| crystal | symmetry | system | functional | remark | result |
|---|---|---|---|---|---|
| KTiO6I | P312 | - | DFT-PBEsol | - | electron effective mass 0.77 m0 |
| half-Heusler TaIrGe(110) surface | - | film thickness 10.5 Å | DFT-PBEsol | - | surface energy γ 2.63 J/m² |
| tetragonal BiSO | I4/mmm, #139 | neutral bismuth vacancy, simulation box of 30 atoms | DFT-PBEsol | doubtful: the moment doesn't fit the electron count, so bands are partly filled on this k-mesh | M_tot per cell 1.14 μB; largest atomic spin magnetic moment 0.070 μB |
| CdZn5SeTe5 | P3m1 | neutral O interstitial, 48-atom cell, from the pure elements | DFT-PBEsol | - | ΔEf -0.42 eV |